Simulation summary

At the r2SCAN+rVV10 with HSE06 band edges level, a film of Li$_{2}$ZrF$_{6}$(10$\bar{1}$0) on ferroelectric orthorhombic HfO$_{2}$(110) shows a valence band offset of Li$_{2}$ZrF$_{6}$ with respect to HfO$_{2}$ of -3.94 eV and a conduction band offset of Li$_{2}$ZrF$_{6}$ with respect to HfO$_{2}$ of -1.00 eV.

According to r2SCAN+rVV10, a TiIr$_{3}$(110)/CaZrO$_{3}$(010) stack, fit 2 (remark: this method failed a lab check: work of separation) has a work of separation of 2.13 J/m².

According to r2SCAN+rVV10, an YH$_{2}$(111)/SrS(100) stack (remark: this method failed a lab check: work of separation) has a work of separation of 0.483 J/m².

According to r2SCAN+rVV10 with HSE06 band edges, a film of NaCl(110) on La$_{2}$Si$_{2}$O$_{7}$(011) has a valence band offset of NaCl with respect to La$_{2}$Si$_{2}$O$_{7}$ of -0.856 eV and a conduction band offset of NaCl with respect to La$_{2}$Si$_{2}$O$_{7}$ of -1.12 eV.